Calculated properties

Formula	Space group	Method	Calculated energy band gap [eV]
Cu2Ni3Co2	I4mm	PBEsol+DMFT	0.00